Calculated properties

PET-OMat-S (machine-learned potential) predicts that a Fe_V center in hexagonal Ti3V2Ge3 (P63/mcm, No. 193) (1/8 substitution) has a substitution energy of 0.76 eV.

DFT-PBEsol predicts that a Pb_Al center (site 2 of 4) in rhombohedral GaAl4PSb4 (R3m, No. 160) (1/16 substitution) has a substitution energy of 0.92 eV.

DFT-PBEsol predicts that a Si_C center in cubic carbon (Fd-3m, No. 227) (1/32 substitution) (remark: doubtful) has a substitution energy of 3.77 eV.

PBE+D3(BJ) gives an In_Ga center (site 3 of 3) in monoclinic Ga3AlO6 (Cm, No. 8) (1/9 substitution) (remark: doubtful: it includes the strain energy of another functional's geometry) a substitution energy of 1.61 eV.

DFT-r2SCAN gives a Bi_Si center in orthorhombic HfSiC2 (Cmc21, No. 36) (+1.5% biaxial strain in the (10-10) plane (indexed on the ordered cell), 1 in 8) (remark: doubtful: it includes the strain energy of another functional's geometry) a substitution energy of 3.54 eV.

DFT (LDA) predicts that a Cl_S center (site 7 of 7) in trigonal W4S7Se (P3m1, No. 156) (1/21 substitution) (remark: doubtful: it includes the strain energy of another functional's geometry) has a substitution energy of 1.47 eV.

PET-OMat-S (machine-learned potential) predicts that Cu substituting for Fe in FeCoB (Fmmm) (1 in 12) has a substitution energy of 0.99 eV.

vdW-DF-cx gives Pb substituting for Hf in HfZrCN (R3m) (1 in 7) (remark: doubtful: it includes the strain energy of another functional's geometry) a substitution energy of 7.56 eV.